Calculated properties

r²SCAN+rVV10 run on non-crystalline Si₄O₅N₂, reaction Si-N + NH3 → Si-NH2 + H-N of one molecule with one Si-N bond, one bond chosen as representative, 1.71 Å long, coordination 4 N at the attacked Si and 3 Si at the leaving N, angles to the bond at that N 113° and 129° (remark: a learned potential made the glass; other bonds change too; the attacked bond doesn't fully break) finished: ΔZPE of reaction (vs. free molecule + bare glass) = 0.19 eV